Calculated properties

hybrid DFT (HSE06) run on interstitial H in amorphous In-Si-Zn oxide (In:Si:Zn = 3:1:2) (remark: a learned potential made the glass; not checked against measurements; leaves out levels buried in the valence band; some of its traps are shallow in r2SCAN, and may ionise in a larger cell) finished: standard deviation over sites of the occupied Kohn-Sham defect level, charge -1, hydroxyl beside two trapped electrons = 0.45 eV
HSE06 (relaxed in HSE06) run on O vacancy in amorphous In-Ga-Sn-Zn oxide (In:Ga:Sn:Zn = 2:1:1:2) (remark: a learned potential made the glass; probably too shallow; leaves out levels buried in the valence band; some of its traps are shallow in r2SCAN, and may ionise in a larger cell) finished: standard deviation among sites of the filled Kohn-Sham defect level, charge state 0 = 0.25 eV
DD-PBE0 run on interstitial H in amorphous In-Al-Zn oxide (In:Al:Zn = 3:1:2) (remark: a learned potential made the glass; not checked against measurements; leaves out levels buried in the valence band; some of its traps are shallow in r2SCAN, and may ionise in a larger cell) finished: standard deviation over sites of the occupied Kohn-Sham defect level, charge -1, hydroxyl beside two trapped electrons = 0.45 eV
HISS run on H interstitial in amorphous In-W-O (In:W = 5:1) (remark: a learned potential made the glass; not checked against measurements; leaves out levels buried in the valence band) finished: standard deviation over sites of the occupied Kohn-Sham defect level, charge -1, hydroxyl beside two trapped electrons = 0.26 eV